NbW in No. 65
functional: RPBE
hydrogen adsorption energy calculated with the RPBE functional: -0.85 eV

stannite CuZn2GaSe4 in I-42m, (102) surface
functional: RPBE
hydrogen adsorption energy calculated with the RPBE functional: 0.47 eV

YNiAl5 in P4/mmm, (001) surface
functional: RPBE
hydrogen adsorption energy calculated with the RPBE functional: -0.17 eV

Mg6Cu16Si7 in No. 225, (111) surface plane
functional: RPBE
hydrogen adsorption energy calculated with the RPBE functional: -0.14 eV

LaNi4Cu in No. 187, (10-10) surface plane
functional: RPBE
hydrogen adsorption energy calculated with the RPBE functional: -0.73 eV
E_ads of CH3 (RPBE): 0.20 eV
DFT-RPBE adsorption energy of atomic hydrogen minus that of CH3: -0.93 eV

MoRu6Al5 in No. 65, (010) surface plane
functional: RPBE
hydrogen adsorption energy calculated with the RPBE functional: -0.45 eV
sulfur adsorption energy calculated with the RPBE functional: -1.622 eV
difference in energy of adsorption (H minus S) at the GGA-RPBE level: 1.17 eV

PdZnIn in No. 62, (101) surface plane
functional: RPBE
remark: relaxed again to a volume 10% larger than its try's
hydrogen adsorption energy calculated with the RPBE functional: 0.24 eV
E_ads of OH (RPBE): 0.03 eV
DFT-RPBE adsorption energy of atomic hydrogen minus that of OH: 0.21 eV

ordered Zr1.5Ti0.5C in No. 160, (0001) surface plane, slab: large
functional: RPBE
hydrogen adsorption energy calculated with the RPBE functional: -1.22 eV
E_ads of OH (RPBE): -2.445 eV
DFT-RPBE adsorption energy of atomic hydrogen minus that of OH: 1.22 eV

Ti2ZnN in Cmcm
functional: RPBE
hydrogen adsorption energy calculated with the RPBE functional: -0.48 eV

Mn5GeB2 in No. 140, (001) surface plane, slab: large
functional: RPBE
hydrogen adsorption energy calculated with the RPBE functional: -0.41 eV
nitrogen adsorption energy calculated with the RPBE functional: -1.38 eV
difference in energy of adsorption (H minus N) at the GGA-RPBE level: 0.976 eV

Mn3Pd7 in No. 12, (510) surface plane
functional: RPBE
hydrogen adsorption energy calculated with the RPBE functional: -0.33 eV

LaMg6Ga2 in No. 123
functional: RPBE
hydrogen adsorption energy calculated with the RPBE functional: -0.01 eV

Pd8Ge2P in No. 12, (201) surface plane
functional: RPBE
hydrogen adsorption energy calculated with the RPBE functional: -0.03 eV
E_ads of OH (RPBE): 0.66 eV
DFT-RPBE adsorption energy of atomic hydrogen minus that of OH: -0.69 eV

Ni3RuSi2 in Pmc21, (102) surface
functional: RPBE
hydrogen adsorption energy calculated with the RPBE functional: -0.57 eV

C11b Zr2Pd, (103) surface plane, slab: large
functional: RPBE
hydrogen adsorption energy calculated with the RPBE functional: -0.994 eV

HoMn2Ge2 in No. 139, (001) surface plane
functional: RPBE
hydrogen adsorption energy calculated with the RPBE functional: -0.27 eV
chlorine adsorption energy calculated with the RPBE functional: -2.30 eV
difference in energy of adsorption (H minus Cl) at the GGA-RPBE level: 2.03 eV

half-Heusler MgAuSn, (111) surface plane
functional: RPBE
hydrogen adsorption energy calculated with the RPBE functional: 0.079 eV
E_ads of CO (RPBE): -0.33 eV
DFT-RPBE adsorption energy of atomic hydrogen minus that of CO: 0.41 eV

Y2Ge in No. 189, (10-10) surface plane
functional: RPBE
hydrogen adsorption energy calculated with the RPBE functional: -0.98 eV

Zr3TaN2 in No. 63
functional: RPBE
hydrogen adsorption energy calculated with the RPBE functional: -1.038 eV

GaNb4Se8 in No. 216, (110) surface plane, slab: large
functional: RPBE
hydrogen adsorption energy calculated with the RPBE functional: 0.19 eV

CoNi3Si4 in P21/m, (012) surface
functional: RPBE
hydrogen adsorption energy calculated with the RPBE functional: -0.51 eV

DyCuIn in P-62m, (11-21) surface
functional: RPBE
hydrogen adsorption energy calculated with the RPBE functional: -0.72 eV

Cu2ZnSnSe4 in I-42m, (001) surface
functional: RPBE
remark: relaxed again to a volume 9% larger than its try's
hydrogen adsorption energy calculated with the RPBE functional: 0.94 eV
E_ads of OH (RPBE): 1.42 eV
DFT-RPBE adsorption energy of atomic hydrogen minus that of OH: -0.49 eV

CsCl-type RhIn, (110) surface plane
functional: RPBE
hydrogen adsorption energy calculated with the RPBE functional: -0.23 eV
E_ads of OH (RPBE): 0.43 eV
DFT-RPBE adsorption energy of atomic hydrogen minus that of OH: -0.66 eV

Sm2Cu2Tl in No. 65
functional: RPBE
hydrogen adsorption energy calculated with the RPBE functional: -0.48 eV

Ca2NiIn8 in No. 123, (001) surface plane
functional: RPBE
remark: relaxed again to a volume 9% larger than its try's
hydrogen adsorption energy calculated with the RPBE functional: 0.24 eV

LaHgGa in P63mc, (10-10) surface, slab: large
functional: RPBE
hydrogen adsorption energy calculated with the RPBE functional: -0.289 eV

La2Pt3GaSi4 in P-4m2
functional: RPBE
hydrogen adsorption energy calculated with the RPBE functional: -0.29 eV

YBiRu2O7 in No. 74, (101) surface plane, slab: large
functional: RPBE
remark: relaxed again into space group I2_12_12_1
hydrogen adsorption energy calculated with the RPBE functional: -1.184 eV

Cu3AsSe4 in No. 215, (110) surface plane
functional: RPBE
hydrogen adsorption energy calculated with the RPBE functional: -0.05 eV
chlorine adsorption energy calculated with the RPBE functional: 0.22 eV
difference in energy of adsorption (H minus Cl) at the GGA-RPBE level: -0.27 eV

Hf5N2 in No. 15
functional: RPBE
hydrogen adsorption energy calculated with the RPBE functional: -1.111 eV

Co3Sn4 in No. 12, (20-1) surface plane
functional: RPBE
hydrogen adsorption energy calculated with the RPBE functional: -0.28 eV
E_ads of OH (RPBE): -0.12 eV
DFT-RPBE adsorption energy of atomic hydrogen minus that of OH: -0.17 eV